Computed values

cubic Co3Te4 in Fd-3m; PW91 (remark: doubtful); magnetization M: 0.04 μB/atom
trigonal NbWSe4 in P-3m1; GFN1-xTB (tight binding) (remark: without LO-TO splitting); top zone-centre optical mode: 303 cm⁻¹
tetragonal PbZrO2Se in P4/mmm; GGA-PBE; B0: 100 GPa
trigonal TiSiC2 in P3m1; PET-MAD-S 1.6 (machine-learned potential); E_f: -0.28 eV atom⁻¹
tetragonal Pb3SnRu2O9 in P4/mmm, +1.5% biaxial strain in the (001) plane; GGA-PBEsol; a-axis lattice constant: 4.042 Å; c-axis length: 11.85 Å; ρ: 9.320 g/cm^3; average nearest-neighbor distance: 2.144 Å; minimum distance from O to its nearest neighbors: 1.915 Å; maximum first-shell bond length around oxygen: 2.055 Å
tetragonal BaSrCl4 in P4/mmm; GGA-PBEsol; E_f: -2.57 eV atom⁻¹
LiBiSn2O6 in R3, at 4 GPa; GGA-PBE; electron effective mass m*: 0.95 mₑ
tetragonal Ba2ZrSnO6 in P4/mmm, +1.2% biaxial strain in the (110) plane; SevenNet-0 (machine-learned potential); V/N: 15.3 A^3/atom